## Gd2OSe2 (Pnma)
mBJ results
calculated excess of the least direct gap over the band gap in mBJ: 0.02 eV

## gray As
optB86b-vdW results
net moment: 0.00 μB per atom

## wadeite-type K2O9Si3Ti
r²SCAN+rVV10 results
net moment: 0.00 μB per atom

## tetragonal O2RaY2 (102) (I4/mmm)
r²SCAN+rVV10 results
work function: 2.69 eV

## triclinic CaNbO4 (P-1)
HSE06 results
volume: 14.1 Å³ per atom

## orthorhombic Bi2Pt3Sn (Cmcm)
r²SCAN+rVV10 results
bulk modulus: 130 GPa

## cubic Ba24O48TeW7 (Fm-3m)
HSE06 results
density: 6.60 g/cm³
energy above competing phases: 96 meV/atom

## tetragonal Nb3PtTa4 (110) (P4/mmm)
the study of adsorption in HSE06+D4 (starting from r²SCAN's structures) results
adsorption energy of CO by HSE06+D4: -3.46 eV

## cubic CaPo (Fm-3m)
HSE06 results
complexity factor of the holes in HSE06: 1.6
hole mass in HSE06, in the lightest direction: 0.35 mₑ
hole mass in HSE06, in the heaviest direction: 0.35 mₑ
least vertical distance from the holes' band to the next, near its edge, in HSE06: 0.00 eV
assured complexity factor of the holes in HSE06: 1.6
assured density-of-states mass of the holes in HSE06: 0.47 mₑ

## tetragonal LaMnSb2 (P4/nmm)
r²SCAN+rVV10 results
shear modulus: 42 GPa
Young's modulus: 103 GPa

## monoclinic LaO6RuSrZn (010) (P2_1)
r2SCAN results
remark: may be polar
surface energy: 1.29 J/m²

## MgNiIn4 (I4/mcm), (100) surface, no spin
r2SCAN results
surface energy: 0.64 J/m²

## Ca3Au3In (Pnma), (100) surface
r2SCAN results
surface energy: 0.83 J/m²

## orthorhombic ordered Hf0.5Ti1.5Si (110) (Fmm2)
r2SCAN results
surface energy: 2.34 J/m²

## orthorhombic CoNi2 (Immm), F(i) center
r2SCAN results
binding energy of one added F atom: -0.99 eV
volume that one added F atom takes up: 15.0 Å³
change of the cell's net moment with one F atom added: 0.74 μB

## cubic InMn7N2 (Fm-3m)
r2SCAN results
remark: the magnetic order is undecided
largest atomic moment: 3.88 μB
magnetisation: 0.00 T
size of the spin polarisation at Fermi level: 0.00 %
lead of parallel spins over the best other order: -76 meV per magnetic atom